DFT results

Calculations on Bi substituting for Sb (site 3 of 4) in Ge2Sb4SeTe7 [Pm] (1 in 8) with rMS-RPBEl yield a computed HOMO-LUMO energy gap ΔE_HL of 0.120 eV.
Calculations on a neutral Ni vacancy in Na2NiVF7 [Imma] (44-atom cell) with B1WC (remark: not the ground state) yield a computed HOMO-LUMO energy gap ΔE_HL of 0.493 eV, a total spin magnetic moment of the cell of 12 μB and a maximum local spin moment of 1.759 μB.
With DFT (PBEsol), we obtain for copper(II) tantalate [Imm2] a computed HOMO-LUMO energy gap ΔE_HL of 0.353 eV.
With PBE0-1/3, we obtain for Al substituting for Co in Li2CoGeS4 [Pc] (1 in 4) a computed HOMO-LUMO energy gap ΔE_HL of 2.716 eV, a total spin magnetic moment of the cell of 8 μB and a maximum local spin moment of 2.652 μB.